First-principles data

[DFT (r2SCAN)] Ba4OF6 (P42/nmc): mean Bader charge (Ba) = 1.66 e, mean Bader charge (O) = -1.47 e, mean Bader charge (F) = -0.86 e
[DFT (r2SCAN)] orthorhombic Sn3AlY4 (Pmm2, orthorhombic): mean Bader charge (Y) = 1.53 e, mean Bader charge (Al) = -0.90 e, mean Bader charge (Sn) = -1.73 e
[r²SCAN+rVV10] monoclinic AlCs6Sb3 (P21/m, monoclinic): mean Bader charge (Cs) = 0.67 e, mean Bader charge (Al) = 1.44 e, mean Bader charge (Sb) = -1.82 e
[r²SCAN+rVV10] triclinic PdPbLi2Cl8 (P-1, triclinic): mean Bader charge (Li) = 0.91 e, mean Bader charge (Pb) = 1.37 e, mean Bader charge (Pd) = 1.04 e, mean Bader charge (Cl) = -0.53 e
[DFT (r2SCAN)] Ni2RuGa3 (P4/mmm): mean Bader charge (Ni) = -0.31 e, mean Bader charge (Ru) = -0.66 e, mean Bader charge (Ga) = 0.43 e
[DFT (r2SCAN)] tetragonal AlTi4Si7 (I-4m2, tetragonal): mean Bader charge (Ti) = 1.23 e, mean Bader charge (Al) = 1.28 e, mean Bader charge (Si) = -0.88 e
[DFT (r2SCAN)] monoclinic ZnAu3Ca6 (P21/m, monoclinic): mean Bader charge (Ca) = 1.29 e, mean Bader charge (Au) = -2.06 e, mean Bader charge (Zn) = -1.57 e
[DFT (r2SCAN)] Ni25Si9 (P-3): mean Bader charge (Ni) = -0.20 e, mean Bader charge (Si) = 0.55 e
[DFT (r2SCAN)] orthorhombic Zn2Ag3La2 (Cmcm, orthorhombic): mean Bader charge (La) = 1.46 e, mean Bader charge (Ag) = -0.85 e, mean Bader charge (Zn) = -0.18 e
[r²SCAN+rVV10] Ba2(CN2)BrCl (Cm): mean Bader charge (Ba) = 1.59 e, mean Bader charge (C) = 1.68 e, mean Bader charge (N) = -1.63 e, mean Bader charge (Br) = -0.78 e, mean Bader charge (Cl) = -0.82 e
[DFT (r2SCAN)] orthorhombic ordered In1.5Al0.5F3 (Immm, orthorhombic): mean Bader charge (In) = 0.92 e, mean Bader charge (Al) = 2.63 e, mean Bader charge (F) = -0.90 e
[DFT (r2SCAN)] orthorhombic Al4PdCa (Cmcm, orthorhombic): mean Bader charge (Ca) = 1.31 e, mean Bader charge (Pd) = -3.52 e, mean Bader charge (Al) = 0.55 e